## clean CoSi2(111) surface with Si–Co–Si trilayer termination, C atom (bonded to 3 H and C; C-C 1.53 Å; one of 2 alike) of intact adsorbed AlEt3, coverage = 0.91/nm2
r²SCAN ΔSCF on r²SCAN+rVV10 geometries results
remark: its lab check passed, but had no case like this; at best metastable, as a reacted form is lower
core-level C 1s binding energy (from the Fermi level, calibrated to one measured line): 283.87 eV

## titanium monoaluminide (TiAl) (No. 123), B in an interstitial position, most favorable position, B surrounded by 2 Al and 4 Ti atoms, supplied by B2H6 decomposition with H2 evolution
PBEsol on rescaled r²SCAN geometries results
remark: not checked against measurements; run without spin, though r2SCAN would give the crystal moments
solution energy (without zero-point energy): 0.11 eV
solution energy (with zero-point energy from r2SCAN): -0.21 eV

## Si–Zn pair (neutral atoms, isolated), lowest electronic state found, relative to the separated-atom limit
scalar-relativistic r²SCAN results
remark: not checked against measurements
interaction energy (0.5 Å apart): 819.2 eV
interaction energy (0.6 Å apart): 479.1 eV
interaction energy (0.7 Å apart): 278.1 eV
interaction energy (0.8 Å apart): 161.1 eV
interaction energy (0.9 Å apart): 96.94 eV
interaction energy (1 Å apart): 60.95 eV

## gas-phase proton-transfer reaction B(CH3)3 + HCOOH → B(CH3)2(OCHO) + CH4
CCSD(T)//ωB97X-D3(BJ) results
reaction enthalpy at 298 K: -112.0 kJ/mol

## IrAl (Pm-3m), Cl on Al's site
r2SCAN meta-GGA results
relaxation volume (216-site supercell): 7.0 Å³
distance from the defect atom to the nearest Ir atom: 2.73 Å
Bader charge of the Cl defect atom: -0.51 e

## (2×1) oxygen-covered Mo(110) surface (½ ML in threefold sites), reaction Hf(NMe2)4 → Hf(NMe2)3* + NMe2* (Hf(NMe2)4 = tetrakis(dimethylamido)hafnium), simulation cell cross-section 1.12 nm²
optB88-vdW//r²SCAN+rVV10 results
remark: r2SCAN+rVV10 missed its lab check on barriers; from a constrained structure, not a true saddle; the adsorbed molecule has a nearly broken bond
activation barrier (from the adsorbed state): 3.11 eV

## reaction Ru(PhEt)* → Ru(cyclo[C(CHCH3)CHCHCHCHCH])* + H* on Ru(0001), PhEt: ethylbenzene
rev-vdW-DF2 results
remark: this method puts whole depositions too far uphill
reaction energy (each species adsorbed separately): -0.55 eV

## the gas-phase reaction Ge2H6 + NH3 → GeH3(NH2) + GeH4
r²SCAN-D4//PBE0-D3(BJ) results
remark: not checked against measurements
reaction enthalpy at 298 K: 35.6 kJ/mol

## amorphous W2N with one W atom replaced by Al, average over sites
RPBE on r²SCAN geometries results
remark: not checked against measurements; a learned potential made the glass
substitution energy (against bulk Al and bulk W): -0.59 eV

## copper dialuminide (CuAl2) (No. 140), free-standing 0.48 nm diameter [001] nanowire, wire stoichiometry Al4Cu2, 6 atoms in the 1D unit cell
r2SCAN meta-GGA results
density of states at the Fermi level (broadened, with the Fermi level inside its gap): 0.132 states/(eV atom)

## YRh3Si2 (No. 74), r2SCAN-relaxed structure, c < a < b
DFT (PBEsol) results
ballistic conductance per area (across the (001) plane): 0.148 ×10¹⁵ S/m²
ballistic conductance per area (across the (100) plane): 0.294 ×10¹⁵ S/m²
ballistic conductance per area (across the (010) plane): 0.145 ×10¹⁵ S/m²
ballistic conductance per area (across the (110) plane): 0.255 ×10¹⁵ S/m²
ballistic conductance per area (across the (101) plane): 0.220 ×10¹⁵ S/m²
ballistic conductance per area (across the (011) plane): 0.150 ×10¹⁵ S/m²

## Kr–Os pair (neutral atoms, isolated), energy: CM frame, scattering: classical, potential: repulsive part, state: lowest found
scalar-relativistic r²SCAN results
remark: not checked against measurements
momentum-transfer cross section (at 100 eV): 4.97 Å²
momentum-transfer cross section (at 300 eV): 3.23 Å²
momentum-transfer cross section (at 1000 eV): 1.83 Å²
momentum-transfer cross section (at 3000 eV): 1.01 Å²